Crystal, Case, Theory, Remark, Result
bare amorphous Al2O3, "surface O atom (bonded to 2 Al, and to Si of the adsorbate; 0.1 Å above the adsorbate-free surface's top heavy atom) beside reacted SiH2Cl2 (split into ClH2Si (on O) and Cl (on Al)), coverage 0.90 per nm²", PBEsol ΔSCF on r²SCAN+rVV10 geometries, "its lab check passed, but had no case like this; one small patch, and a learned potential made the glass; other products may be lower", "core-level O 1s binding energy (from the vacuum level of the adsorbate-free surface, calibrated to one measured line) 538.16 eV; core-level O 1s binding-energy shift (relative to the substrate's own line) 1.27 eV"
α-quartz SiO2(0001) with 9.7 geminal silanols per nm², "surface O atom (bonded to Si, and to Si of the adsorbate; accepting an H bond from O; 0.2 Å above the adsorbate-free surface's top heavy atom) beside the adsorbed product of the step O-H* + Si2Cl6 → O-Si(SiCl3)Cl2* + HCl (SiCl3 = trichlorosilyl), coverage 0.70 per nm²", PBEsol ΔSCF on r²SCAN+rVV10 geometries, "its lab check passed, but had no case like this; the product may have lower forms", "core-level O 1s binding energy (from the vacuum level of the adsorbate-free surface, calibrated to one measured line) 538.25 eV; core-level O 1s binding-energy shift (relative to the substrate's own line) 0.27 eV"
(1̄11)-oriented monoclinic ZrO₂ after surface hydroxylation (4.5 × 10¹⁴ OH/cm² in bridging sites), "O atom (bonded to C; accepting an H bond from O) of intact adsorbed CoCp(CO)2, adsorbed at a surface density of 0.75 × 10¹⁴ per cm²", r²SCAN ΔSCF on r²SCAN+rVV10 geometries, "its lab check passed, but had no case like this", "core-level O 1s binding energy (from the vacuum level of the adsorbate-free surface, calibrated to one measured line) 538.63 eV; core-level O 1s binding-energy shift (relative to the substrate's own line) 3.97 eV; initial-state part of the O 1s shift (relative to the substrate's own line) 3.10 eV; final-state (screening) part of the O 1s shift (relative to the substrate's own line) 0.87 eV"
(001)-oriented monoclinic HfO₂ after surface hydroxylation (7.6 × 10¹⁴ OH/cm² in bridging sites), "surface O atom (bonded to H and 2 Hf, and to Ta of the adsorbate; 0.1 Å above the adsorbate-free surface's top heavy atom) beside the adsorbed product of the step O-H* + Ta(NtBu)(NEt2)3 → O-Ta(NtBu)(NEt2)2* + HNEt2, adsorbed at a surface density of 0.95 × 10¹⁴ per cm²", PBEsol ΔSCF on r²SCAN+rVV10 geometries, "its lab check passed, but had no case like this; the product may have lower forms", "core-level O 1s binding energy (from the vacuum level of the adsorbate-free surface, calibrated to one measured line) 537.24 eV; core-level O 1s binding-energy shift (relative to the substrate's own line) 1.84 eV"
hexagonal La₂O₃(0001) hydroxylated to 10.0 OH groups/nm², "surface O atom (bonded to 2 La, and to Al of the adsorbate; 0.1 Å below the adsorbate-free surface's top heavy atom; one of 2 alike) beside the adsorbed product of the step O-H* + O-AlMeCl* → (O)2AlCl* + CH4 (earlier: AlMe2Cl monomer binds at O-H and loses Me as CH4), adsorbed at a surface density of 0.83 × 10¹⁴ per cm²", r²SCAN ΔSCF on r²SCAN+rVV10 geometries, "its lab check passed, but had no case like this; one of several forms of this termination; the surface is metastable, as it has a lower form; the product may have lower forms; a little less sure, as it converged slowly", "core-level O 1s binding energy (from the vacuum level of the adsorbate-free surface, calibrated to one measured line) 532.50 eV"